Calculated properties

| crystal | symmetry | method | average atomic basin volume of potassium from Bader analysis [Å^3] | average atomic basin volume of gold from Bader analysis [Å^3] | average atomic basin volume of hydrogen from Bader analysis [Å^3] |
|---|---|---|---|---|---|
| K7AuH5 | Cmcm | r2SCAN+rVV10 | 25.1 | 54.8 | 21.3 |